According to CCSD(T)//ωB97X-D3(BJ), the gas-phase ion-pair formation e⁻ + NbEtCl4 → NbEtCl3⁺ + Cl⁻ + e⁻ (remark: not checked against measurements; some of this molecule's thresholds have a large triples correction) has a thermochemical reaction threshold ΔE(0 K) of 6.92 eV.
At the rev-vdW-DF2 on r2SCAN+rVV10 geometries level, the reaction Al-O + H2 → Al-H + H-O of one molecule with one Al-O bond in amorphous Al2SiO5 (at one 1.92 Å bond picked for a low transition state, with the attacked Al bonded to 5 O, and the leaving O to 3 Al at angles of 124° and 127° to the bond) (remark: barely checked against measurements; a learned potential made the glass; probably about 0.2 eV too low, to judge by coupled cluster on molecules; the search is unsure in glasses with a metal) shows a relative TS energy ΔE_TS (w.r.t. the gas-phase reactant and guest-free glass) of 0.79 eV and a reaction barrier measured from the molecule's most stable state beside the bond of 0.96 eV.
At the ωB97X-D3(BJ) level, Ir(CH2CHCH2)(CO)3 + CH4 → IrH(CH2CHCH2)(CH3)(CO)3 (gas phase, oxidative addition) shows an Ir Hirshfeld charge (product) of 0.12 e.
At the ωB97M-V/SMD//B3LYP-D4 level, transition state 1 of the SiH2(GeH3)-GeH3 + HF2⁻ reaction in water (Si–Ge scission, cluster model of SiGe) (4 further explicit waters, etchant at 1 mol/L, associative path; at this point: Si-F forms and 2 H transfers) shows a WBI of the Si–Ge bond to the leaving group of 0.87, an IAO charge on the central Si atom of 0.47 e, an IAO charge on the leaving Ge of 0.09 e and a Si-F Wiberg bond order (forming bond) of 0.17.
At the PBEsol level, the band of the O-H stretch of OH bonded to Si (one mode per cell) at the reacting site before the step B-O-H* + Hf(NMe2)4 → B-O-Hf(NMe2)3* + HNMe2 (earlier: BCl3 binds at O-H and loses Cl as HCl, then H2O replaces the grafted group's Cl with OH, releasing HCl (twice)) on low-cristobalite SiO2(101) (single-silanol coverage: 4.9 nm⁻²) (lateral cell size 1.6 nm²) (remark: not checked against measurements; rough, from few k-points) shows an I_IR per cell (in-plane, x + y) of 170 km/mol.
According to r²SCAN, an O atom (bonded to 4 In at 2.13 to 2.35 Å) in a-In–Ga–Zn–O with cation ratio In:Ga:Zn = 10:1:1 (undefected host, quenched structure no. 6) (remark: such values missed their lab check; a learned potential made the glass; the sign means little, as η is near 1) has a C_Q (e²qQ/h) of ¹⁷O of -3.59 MHz and an asymmetry parameter η of the electric field gradient tensor of 0.97.
According to G0W0@ωB97X-D3(BJ)//ωB97X-D3(BJ), gaseous NiCpH (name: (cyclopentadienyl)hydridonickel) (remark: not checked against measurements) has a binding energy of occupied level 7 counted down from the HOMO, degenerate levels counted once of 10.1 eV, a binding energy of occupied level 8 counted down from the HOMO, degenerate levels counted once of 10.9 eV, a binding energy of occupied level 9 counted down from the HOMO, degenerate levels counted once of 11.3 eV, a binding energy of occupied level 10 counted down from the HOMO, degenerate levels counted once of 11.9 eV, a binding energy of occupied level 11 counted down from the HOMO, degenerate levels counted once of 12.8 eV and a binding energy of occupied level 12 counted down from the HOMO, degenerate levels counted once of 13.0 eV.
At the HISS level, near-interfacial O_i defect in an a-SiO2/a-InGaZnO4 stack (z = 1.8 Å into a-SiO2 (z = 0 at interface 1), nearest bonded atoms 2 Si at q = +2 and 2 Si at q = -2) (remark: one site in one model; includes a wider rearrangement of the stack; the defect moves or rebonds away from this site; not converged with the cell's size; an unsure charge correction; its depth differs with its charge; the same calculation in HSE06 missed its lab check) shows a thermodynamic charge-state transition energy (+2/0) measured from the valence band top of amorphous InGaZnO4 of 1.44 eV.
According to PBE0-D3(BJ)//ωB97X-D3(BJ), the gas-phase ion-pair formation e⁻ + SeMe(OtBu) → Se(OtBu)⁻ + CH3⁺ + e⁻ (remark: not checked against measurements) has a thermochemical reaction threshold ΔE(0 K) of 10.76 eV.
At the RPBE//r2SCAN+rVV10 level, the reaction Zr* + 4 F* + 3 Sn(acac)2(g) → Zr vacancy + ZrF(acac)3(g) + 3 SnF(acac)(g) at a top Zr atom (originally bonded to 6 F) on amorphous-phase ZrF4 (lateral cell area of 1.39 nm²) (remark: r2SCAN+rVV10 missed its lab check on which materials etch; one site of one small amorphous model) shows an overall ΔE per removed atom of 0.70 eV.
According to HSE06, a substitutional Ti impurity at the Zr site next to the F interstitial (Ti_Zr–F_i) in monoclinic zirconium dioxide (charge -2, spin 1/2, about C1 symmetry, nucleus: O with 1 Ti at 1.97 Å and 2 Zr at 2.06 to 2.10 Å, 1.97 Å from the atom with the most spin) has a p-projected spin magnetization within the atom's PAW sphere of -0.010 electrons.
According to optB88-vdW//rev-vdW-DF2, SiH(CH3)3* → Si(CH3)3* + H* on Mo(110) already carrying 2.9 × 10¹⁴ (CH3)3CN/cm² (simulation cell of 1.75 nm² in the surface plane) (remark: the same calculation in rev-vdW-DF2 missed its lab check on clean surfaces' barriers; the saddle is mainly another motion than the bond's breaking) has a forward activation barrier from the adsorbed reactant of 0.64 eV.
At the r²SCAN level, a substitutional Ge impurity at the Si site (GeSi) in sinoite (disilicon dinitride oxide) (net charge -2 e) (remark: such values missed their lab check; metastable, as the same atoms form a lower defect) shows an O 1s E_B(defective) − E_B(pristine) in the initial-state picture for an atom 1.7 Å from the defect centre of -2.33 eV, an initial-state N 1s BE shift vs. the perfect crystal (avg. of 2 atoms, 1.8 Å from defect center) of -2.12 eV, a N 1s E_B(defective) − E_B(pristine) in the initial-state picture for an atom 2.5 Å from the defect centre of -3.93 eV, a Si 2p E_B(defective) − E_B(pristine) in the initial-state picture for an atom 2.8 Å from the defect centre of -1.50 eV, a Si 2p E_B(defective) − E_B(pristine) in the initial-state picture for an atom 2.9 Å from the defect centre of -1.44 eV and a Si 2p E_B(defective) − E_B(pristine) in the initial-state picture for an atom 3.0 Å from the defect centre of -1.54 eV.
At the PBEsol level, the band of the Si-Cl stretch of Cl bonded to Si (mixed with the motion of the slab's own bonds; one mode per cell) at the reacting site after the step GaCl3(g) → GaCl2* + Cl* (at two bonded surface atoms (bare Si and bare Si)) on Si(110) slab with H atoms on the remaining surface sites (lateral cell size 1.3 nm²) (remark: the product may have lower forms) shows a ⟨d⟩ of the stretching bonds of 2.094 Å.
According to HSE06, C on N's site next to C on N's site in wurtzite AlN (P63mc) (charge +1, spin 1/2, about Cs symmetry, nucleus: Al with 2 N at 1.82 Å and 2 C at 1.87 to 1.97 Å, 1.87 Å from the atom with the most spin) (remark: this charge is never the stable one; the isotropic part lacks core polarization) has a ²⁷Al principal hyperfine constant A_ii (smallest in magnitude) of -11.4 MHz, a principal ²⁷Al hyperfine coupling of second-largest magnitude of -13.1 MHz and a largest-magnitude principal component of A(²⁷Al) of -14.9 MHz.
According to harmonic transition-state theory on optB88-vdW//rev-vdW-DF2, the reaction SiH2I2* → SiHI2* + H* on Si-terminated Mo3Si(110) precovered with 3.7 PF3 per nm² (1.35 nm² cell) (remark: the same calculation in rev-vdW-DF2 missed its lab check on clean surfaces' barriers; the layer rearranges into a higher form than its reference, and a lower one may exist; the saddle is mainly another motion than the bond's breaking) has a log10 of the forward rate constant in s⁻¹ at 200 °C of 12.2, a log10 of the forward rate constant in s⁻¹ at 300 °C of 12.2, a log10 of the forward rate constant in s⁻¹ at 400 °C of 12.2 and a log10 of the unblocked reaction probability per gas-surface encounter at 300 °C (no blocking by the layer) of 0.0.